Within rev-vdW-DF2//r²SCAN+rVV10, the etch step (*O)3SiH + HCl(g) → (*O)2SiHCl + *OH (HCl breaking the Si-O back bond) on α-cristobalite SiO2(101) with 4.9 Si-H per nm² (1.63 nm² cell) (remark: r2SCAN+rVV10 missed its lab check on barriers) is found to have an Ea (from the adsorbed state) of 1.25 eV, an energy of the transition state with respect to the infinitely separated reactants of 1.00 eV, a backward activation energy Ea,b of 0.28 eV and an overall Ea (max. rise from any state to a later state) of 1.25 eV. Within r²SCAN+rVV10, the etch step (*Si)3Si• + FNO(g) → (*Si)3SiF + NO(g) (the dangling bond taking F from FNO) on mono-F-terminated Si(111), one F per top-layer Si (1.15 nm² slab cell) (remark: this method missed its lab check on barriers; no saddle was found; semilocal DFT tends to lower or remove radicals' barriers) is found to have an activation energy from the initial state of 0.00 eV and an overall energy barrier, desorption included (largest energy rise from any state to any later state) of 0.13 eV. The etch step CF3I(g) → CF3 (on 1 Hf and 1 O) + I (on 2 Hf) (CF3I breaking its C-I bond) on bare (-111) surface of monoclinic HfO2 (1.31 nm² slab cell) was studied in HSE06-D3(BJ)//r²SCAN+rVV10 (remark: not checked against measurements), where its Ea from the adsorbed state equals 2.04 eV, its ETS − E_separated reactants equals 1.30 eV, its activation barrier in the reverse direction equals 4.44 eV and its effective barrier, defined as the largest rise from any state to a later state equals 2.04 eV. Within HSE06-D3(BJ)//r²SCAN+rVV10 with a ωB97M-V cluster correction, the etch step Cl2(g) → Cl (on the site's neighbour Ge and the site's own Ge) + Cl (on the site's own Ge), with the surface's Ge-Ge parted (the first reaction of Cl2 near the Ge-Si back bond of (*Ge)(*Si)GeCl2; once the site has reacted with 1 Cl2) on Si0.5Ge0.5(100)(2×1) with two Cl per dimer (one on each atom) (at a site with one Ge that starts bonded to Cl at 2.18, Cl at 2.27, Si at 2.44 and Ge at 2.52 Å, 1.22 nm² cell) (remark: r2SCAN+rVV10 missed its lab check on barriers; another bond may react more easily; includes the strain of a crowded layer; one random arrangement of the alloy) is found to have an Ea (from the adsorbed state) of 0.90 eV, an energy of the transition state with respect to the infinitely separated reactants of 0.72 eV, a backward activation energy Ea,b of 2.58 eV and an overall Ea (max. rise from any state to a later state) of 0.90 eV. Within ωB97M-V//r²SCAN+rVV10, the ligand transfer F* + SiCl3(CH3) → Cl* + SiFCl2(CH3), which hands Cl to a top Al atom (originally bonded to 3 O and 3 F) on fluorinated α-Al2O3(0001) with 15.3 F/nm² (1.37 nm² slab cell) (remark: r2SCAN+rVV10 missed its lab check on barriers; a higher saddle may lie on the way; a surface atom is also pulled from its site) is found to have an Ea from the adsorbed state of 3.01 eV, an ETS − E_separated reactants of 2.65 eV, a reverse activation energy from the adsorbed products of 1.07 eV and an overall energy barrier, desorption included (largest energy rise from any state to any later state) of 3.01 eV. Within r²SCAN+rVV10, the reaction SiHCl3(g) → SiHCl2* + Cl* (dissociative adsorption; SiHCl2 goes to the Sn atom and Cl to the Si atom) at the two atoms of one dimer (bare Si and bare Sn) on otherwise H-covered Si(001)-2×1 (2.36 nm² cell) (remark: this method missed its lab check on barriers) is found to have an Ea from the adsorbed state of 0.43 eV, an ETS − E(separated reactants) of 0.03 eV, a ΔE‡_rev of 1.89 eV and an energetic span of the reaction path (largest rise from any state to a later one) of 0.43 eV. The reaction [C5H7O2]* + Hf(OiPr)4 → OiPr* + [C5H7O2]Hf(OiPr)3 (Hf(OiPr)4 = tetraisopropoxohafnium) at a full inhibitor layer of acetylacetone (enol) (bound by Hacac + NH2* → C5H7O2* + NH3; 3.4 per nm²), less one molecule per cell, on amorphous Si3N4 with 4.3 NH2 and 4.3 NH per nm² (1.16 nm² cell) was studied in ωB97M-V//r²SCAN+rVV10 (remark: not checked against measurements; crowded by its periodic images; its edge-sharing tetrahedra may be unusually reactive; one patch of a glass that a learned potential made; the slab has a lower form), where its activation barrier relative to the adsorbed state equals 2.90 eV. The reaction SiH2Cl2(g) + H* → SiH2Cl* + HCl(g) (exchange with a surface group; the two bonds swap partners) at a surface Si atom on H-saturated 4H-SiC(0001) (in-plane supercell area 0.98 nm²) was studied in RPBE//r²SCAN+rVV10 (remark: not checked against measurements), where its Ea from the adsorbed state equals 3.41 eV, its ETS − E(separated reactants) equals 3.52 eV, its reverse activation energy from the adsorbed products equals 2.08 eV and its overall activation energy, largest rise from any state to a later one, with desorption included equals 3.52 eV. The reaction Ru(tmm)(CO)3 → Ru(tmm)(CO)2* + CO* (Ru(tmm)(CO)3 = tricarbonyl(trimethylenemethane)ruthenium) at a full inhibitor layer of ethanethiol (bound by EtSH → C2H5S* + ½ H2; 5.0 per nm²) on bare TiN(100) (1.78 nm² cell) was studied in r²SCAN+rVV10 (remark: not checked against measurements; a higher saddle may lie on the way; from a constrained structure, not a true saddle; its electronic state is in doubt), where its activation barrier relative to the adsorbed state equals 1.86 eV. The reaction B-N + NH3 → B-NH2 + H-N of one molecule with one B-N bond in a-SiBCN (8 at.% H, Si28B24N54C8H10 supercell) (for a typical B–N bond of 1.45 Å, with 2 N and 1 C neighbors on the attacked B and 1 B and 2 Si on the leaving N, whose other bonds make angles of 104° and 116° with this bond) was studied in rev-vdW-DF2 on r²SCAN+rVV10 geometries (remark: barely checked against measurements; the glass is a bond-switching model; other bonds change too; this glass's gap and easiest reactions may be those of defects; probably about 0.2 eV too low, to judge by coupled cluster on molecules; includes the molecule's move from another atom, where it may react more easily; the attacked bond doesn't fully break), where its reaction barrier measured from the molecule's most stable state beside the bond equals 3.37 eV. Within optB88-vdW//r²SCAN+rVV10, the reaction H2 → H* + H* (with one H going to the surface's O) on O-precovered Mo(110) (θ = 0.5 ML, threefold hollows, 2×1 structure) (in-plane cell area 1.12 nm²) (remark: r2SCAN+rVV10 missed its lab check on barriers) is found to have an activation barrier relative to the adsorbed state of 0.70 eV and an energy of the transition state with respect to the separated reactants of 0.71 eV. The reaction aniline → C6H6N* + H* (by C-H scission) on clean (110) facet of W (in-plane cell area 1.13 nm²) was studied in rev-vdW-DF2//r²SCAN+rVV10 (remark: r2SCAN+rVV10 missed its lab check on barriers), where its activation barrier relative to the adsorbed state equals 0.86 eV and its energy of the transition state with respect to the separated reactants equals -2.34 eV.